According to PBEsol+SOC, Mn2V2Cr3Ru [Pmmm] (remark: doubtful) has a DOS within ~0.4 eV of E_F of 0.933 states/eV per atom, a maximum spin magnetic moment on a single atom of 2.267 Bohr magnetons and a largest single-atom μ_orb (magnitude) of 0.024 Bohr magnetons.